First-principles data

Calculations on an antiparallel heterostructure with CdCl2 as the upper layer and GaSe as the lower layer, going from AbbA BaC to AbbA CbA stacking by sliding (anion positions in capital letters, lowest plane first, strained to remove the lattice mismatch) with r²SCAN+rVV10 (remark: not checked against measurements; the shear stress is rough) yield a peak interlayer shear stress (out of AbbA BaC stacking) of 257 MPa.
Calculations on antiparallel bilayer PtS2 sliding from AbC AcB to AbC BaC stacking (ε_biaxial = +2%, registry given bottom first, anions in caps) with rev-vdW-DF2 (remark: not checked against measurements) yield an ideal interlayer shear strength of 590 MPa.